Computed values

formula & system & theory & d$_{min}$(Zr_ads-S_surf) [Å] & largest Zr-N bond length change, adsorbed minus free molecule [Å] & largest C-H bond length change, adsorbed minus free molecule [Å] \\
\hline
Zr(NMe2)4 adsorbed on a free monolayer of WS2 & associative (non-dissociative) adsorption at 0.72 nm⁻² & r2SCAN+rVV10 & 3.42 & 0.027 & 0.010 \\